- ZnV2Se4 (I4_1/amd): r2SCAN meta-GGA shear elastic modulus 29.5 GPa, Young's modulus of elasticity 78.0 GPa, ν 0.32, ρ 5.43 g/cm3, hydrostatic bulk modulus 72.7 GPa, elastic anisotropy (universal index) 0.21
- Na3Tl3MnCl8 (R-3m): r²SCAN+U+rVV10 Bader volume averaged over Na sites 9.2 Å3, Bader volume averaged over Tl sites 31.1 Å3, Bader volume averaged over Mn sites 11.6 Å3, Bader volume averaged over Cl sites 32.3 Å3